Computed values

B2GP-PLYP-D3(BJ)//ωB97X-D3(BJ) predicts that dissociative electron attachment to gas-phase GeClI yielding Cl⁻ and GeI (remark: not checked against measurements) has a thermodynamic threshold energy at 0 K of 0.40 eV.
r2SCAN-D4//ωB97X-D3(BJ) gives the dissociative attachment process e + GeH2FCl → Cl + GeH2F⁻ in the gas phase (remark: not checked against measurements) a thermodynamic threshold energy at 0 K of 2.19 eV.
PBE0-D3(BJ)//ωB97X-D3(BJ) predicts that the gas-phase dissociative ionization e⁻ + Hnacnac → nacnac⁺ (rearranged) + H + 2 e⁻ (parent molecule: N,N'-dimethyl-2,4-pentanediimine (enamine), nacnac: the neutral radical of the N,N'-dimethyl-2,4-pentanediiminato ligand) has a thermodynamic threshold energy at 0 K of 8.14 eV.
PBE0-D3(BJ)//ωB97X-D3(BJ) predicts that the gas-phase dissociative ionization e⁻ + TiCl(OMe)3 → TiCl(OMe)2 + OCH3⁺ (rearranged) + 2 e⁻ (remark: not checked against measurements) has a thermodynamic threshold energy at 0 K of 11.19 eV.